PBE predicts that TiRhCoAl (P4mm, No. 99) (remark: doubtful) has a Drude plasma frequency for light polarized along c of 2.133 eV. PBE predicts that HfTi3O8 (P-4m2, No. 115) (+2.25% shear strain between [110] and [001]) (remark: doubtful: the cells may differ in a second way, such as a distortion that only some of them made, so their differences needn't come from the stated change) has a strain energy of 0.541 meV atom⁻¹. MACE-MPA-0 (machine-learned potential) gives CoPtPd2Si4 (Pm, No. 6) (-1% uniaxial strain along [010]) a strain energy of 0.375 meV atom⁻¹ and a uniaxial stress σ (positive in tension) of -0.846 GPa. SCAN predicts that Hf2TiTaN4 (P2/m, No. 10) (on the lattice of Hf2TiVN4) has a density of states within about 0.2 eV of the Fermi energy of 0.359 states/eV per atom.